First-principles data

Crystal  System  Functional  Remark  Energy of the molecule beside the bond before it reacts (relative to the free gas and the empty glass) [eV]
amorphous SiN:H containing 20 at.% hydrogen (modeled as Si44N62H26)  reaction Si-H + H2 → Si-H + H2 of one molecule with one Si-H bond, one representative 1.47 Å bond, attacked Si coordinated by 1 H and 3 N, leaving H by 1 Si  rev-vdW-DF2 on r2SCAN+rVV10 geometries  not checked against measurements; the glass is a bond-switching model  -0.02
organosilicate glass (SiCOH) with CH3/Si = 1/3 (Si30C10O55H30 model)  reaction Si-O + H2 → Si-H + H-O of one molecule with one Si-O bond, one site selected for low final-state energy, d(Si–O) = 1.63 Å, ∠Si–O–Si = 145°, attacked Si with 3 O and 1 C neighbors, leaving O with 2 Si  PBE0-D3(BJ) on r2SCAN+rVV10 geometries  not checked against measurements; the glass is a bond-switching model  -0.08
amorphous SiO2 of low density  reaction Si-O + H2O → Si-OH + H-O of one molecule with one Si-O bond, at one 1.63 Å bond picked for a low transition state, with the attacked Si bonded to 4 O, and the leaving O to 2 Si at an angle of 125° to the bond  r2SCAN on r2SCAN+rVV10 geometries  not checked against measurements; the glass is a bond-switching model  -0.39
BPSG oxide with atomic ratios B/Si = 3/14 and P/Si = 2/14 (simulation cell Si28B6P4O75)  reaction P=O + NH3 → P(NH2)-OH of one molecule with one P=O bond, at one 1.45 Å bond picked for a low transition state, with the attacked P bonded to O at 1.45, O at 1.56, O at 1.57 and O at 1.58 Å, and the double bond's O to P at 1.45 Å, the 1st of 2 such  r2SCAN on r2SCAN+rVV10 geometries  not checked against measurements; the glass is a bond-switching model  -0.33
AlN in the amorphous state  reaction Al-N + H2O → Al-OH + H-N of one molecule with one Al-N bond, at one 2.04 Å bond chosen for a low-lying TS, where the attacked Al has 4 N neighbors and the leaving N has 4 Al, at 87°, 114° and 116° to the bond  r2SCAN+rVV10  not checked against measurements; a learned potential made the glass; the search is unsure in glasses with a metal  0.04
phosphorus-doped oxide (PSG) with 1 P per 8 Si (Si32P4O74 cell)  reaction P-O + H2O → P-OH + H-O of one molecule with one P-O bond, for one representative 1.59 Å P–O bond, attacked P coordinated by 4 O, leaving O by 2 P, P–O–P angle 133°  rev-vdW-DF2 on r2SCAN+rVV10 geometries  not checked against measurements; the glass is a bond-switching model  -0.47
organosilicate glass (SiCOH) with CH3/Si = 2/3 (Si27C18O45H54 model)  reaction Si-O + HF → Si-F + H-O of one molecule with one Si-O bond, one site selected for low final-state energy, d(Si–O) = 1.64 Å, ∠Si–O–Si = 134°, attacked Si with 3 O and 1 C neighbors, leaving O with 2 Si  r2SCAN+rVV10  not checked against measurements; the glass is a bond-switching model  -0.40
MgSiO3 in the amorphous state  reaction Si-O + HF → Si-F + H-O of one molecule with one Si-O bond, at a representative 1.7 Å Si–O bond, with the attacked Si coordinated by 4 O, and the leaving O by 2 Si and 1 Mg at 110° and 111° to that bond  rev-vdW-DF2 on r2SCAN+rVV10 geometries  not checked against measurements; a learned potential made the glass; the search is unsure in glasses with a metal  1.37
a-SiCN:H (21 at.% H, Si46N32C26H28)  reaction Si-N + HF → Si-F + H-N of one molecule with one Si-N bond, single bond of length 1.81 Å chosen for a low saddle-point energy, nearest neighbours 2 N and 2 C for the attacked Si and 3 Si for the leaving N, angles to the bond at the latter 95° and 130°  rev-vdW-DF2 on r2SCAN+rVV10 geometries  not checked against measurements; the glass is a bond-switching model; this glass's gap and easiest reactions may be those of defects  -0.22
hydrogen-free a-SiOC containing 9 at.% carbon (Si42C10O64 cell)  reaction Si-O + HCl → Si-Cl + H-O of one molecule with one Si-O bond, for one representative 1.63 Å Si–O bond, attacked Si coordinated by 4 O, leaving O by 2 Si, Si–O–Si angle 134°  rev-vdW-DF2 on r2SCAN+rVV10 geometries  not checked against measurements; the glass is a bond-switching model  1.02
amorphous SiC:H with a hydrogen content of 42 at.% (simulation cell Si40C44H60)  reaction Si-CH3 + H2O → Si-OH + CH4 of one molecule with one Si-CH3 bond, at one 1.88 Å bond picked for a low transition state, with the attacked Si bonded to 2 C and 2 Si, and the leaving C to 3 H and 1 Si at angles of 108°, 109° and 114° to the bond  r2SCAN on r2SCAN+rVV10 geometries  not checked against measurements; the glass is a bond-switching model  0.00
silicon-rich amorphous SiN:H network in which H makes up 13% of the atoms (Si52N56H16 cell)  reaction Si-H + HF → Si-F + H2 of one molecule with one Si-H bond, at one 1.47 Å Si–H bond selected for a low transition-state energy, attacked Si coordinated by 1 H and 3 N, leaving H by 1 Si  r2SCAN on r2SCAN+rVV10 geometries  not checked against measurements; the glass is a bond-switching model  1.04
Al2O3 in the amorphous state  reaction Al-O + H2S → Al-SH + H-O of one molecule with one Al-O bond, one representative bond, d(Al–O) = 1.75 Å, forming ∠Al–O–Al = 123° and 132°, attacked Al bound to 4 O, leaving O to 3 Al  r2SCAN on r2SCAN+rVV10 geometries  not checked against measurements; a learned potential made the glass; other bonds change too; the search is unsure in glasses with a metal  2.76
amorphous SiOCN network in which 11% of the atoms are hydrogen (simulation cell Si40O40N18C10H14)  reaction Si-O + H2 → Si-H + H-O of one molecule with one Si-O bond, at one 1.68 Å bond picked for a low transition state, with the attacked Si bonded to 2 O, 1 N and 1 C, and the leaving O to 2 Si at an angle of 153° to the bond  r2SCAN+rVV10  not checked against measurements; the glass is a bond-switching model  -0.13
a-SiCN:H (39 at.% H, Si36N22C28H54)  reaction Si-H + H2 → Si-H + H2 of one molecule with one Si-H bond, at a representative 1.48 Å Si–H bond, with the attacked Si coordinated by 1 H, 1 N and 2 C, and the leaving H by 1 Si  rev-vdW-DF2 on r2SCAN+rVV10 geometries  not checked against measurements; the glass is a bond-switching model  -0.15
borosilicate glass (Si30B8O72 model, Si:B = 15:4)  reaction B-O + NH3 → B-NH2 + H-O of one molecule with one B-O bond, one bond chosen for product stability, 1.37 Å long, coordination 3 O at the attacked B and 2 B at the leaving O, angle at that O 130°  PBE0-D3(BJ) on r2SCAN+rVV10 geometries  not checked against measurements; the glass is a bond-switching model  -1.05
glassy SiO_x at x = 1.5 (Si44O66 structural model)  reaction Si-Si + NH3 → Si-NH2 + H-Si of one molecule with one Si-Si bond, one typical site, d(Si–Si) = 2.33 Å, attacked Si bound to 3 O + 1 Si, leaving Si to 1 O + 3 Si, ∠(attacked–leaving–neighbor) = 104°, 108°, 114°  r2SCAN on r2SCAN+rVV10 geometries  not checked against measurements; the glass is a bond-switching model; other bonds change too  -0.01
amorphous Ta2O5  reaction Ta-O + H2 → Ta-H + H-O of one molecule with one Ta-O bond, at one 1.98 Å bond picked for a low transition state and for a low product, with the attacked Ta bonded to 5 O, and the leaving O to 2 Ta at an angle of 105° to the bond  r2SCAN+rVV10  not checked against measurements; a learned potential made the glass; the search is unsure in glasses with a metal  -0.08
fluorosilicate glass (SiOF) with 7% F (modelled as Si36F8O68)  reaction Si-O + HCl → Si-Cl + H-O of one molecule with one Si-O bond, at one 1.62 Å bond picked for a low transition state, with the attacked Si bonded to 4 O, and the leaving O to 2 Si at an angle of 131° to the bond  PBE0-D3(BJ) on r2SCAN+rVV10 geometries  not checked against measurements; the glass is a bond-switching model  -0.31
Si2N2O in the amorphous state  reaction Si-O + HBr → Si-Br + H-O of one molecule with one Si-O bond, attack at the Si of one SiO3N1 unit, 1.6 Å bond taken as typical, leaving O shared by 2 Si with a bridging angle of 145°  r2SCAN+rVV10  not checked against measurements; a learned potential made the glass; other bonds change too  2.86
Si4O5N2 in the amorphous state  reaction Si-O + HF → Si-F + H-O of one molecule with one Si-O bond, for one representative 1.62 Å Si–O bond, attacked Si coordinated by 4 O, leaving O by 2 Si, Si–O–Si angle 131°  PBE0-D3(BJ) on r2SCAN+rVV10 geometries  not checked against measurements; a learned potential made the glass  -0.42
CaMgSi2O6 in the amorphous state  reaction Mg-O + H2O → Mg-OH + H-O of one molecule with one Mg-O bond, at one 1.97 Å bond picked as typical, with the attacked Mg bonded to 6 O, and the leaving O to 1 Si, 1 Mg and 1 Ca at angles of 101° and 129° to the bond  r2SCAN+rVV10  not checked against measurements; a learned potential made the glass; other bonds change too; the search is unsure in glasses with a metal  -1.07
amorphous Zr2Al2O7  reaction Al-O + NH3 → Al-NH2 + H-O of one molecule with one Al-O bond, at one 1.96 Å bond picked as typical, with the attacked Al bonded to 5 O, and the leaving O to 1 Al and 2 Zr at angles of 102° and 139° to the bond  rev-vdW-DF2 on r2SCAN+rVV10 geometries  not checked against measurements; a learned potential made the glass; other bonds change too; the search is unsure in glasses with a metal  1.32
amorphous SiBCN network in which 8% of the atoms are hydrogen (simulation cell Si28B24N54C8H10)  reaction B-C + H2O → B-OH + H-C of one molecule with one B-C bond, one site chosen for a low TS energy: bond length 1.59 Å, B under attack bound to 2 N and 1 C, departing C bound to 3 B and 1 Si at 99°, 116° and 126° from the bond  r2SCAN on r2SCAN+rVV10 geometries  not checked against measurements; the glass is a bond-switching model; this glass's gap and easiest reactions may be those of defects  -0.86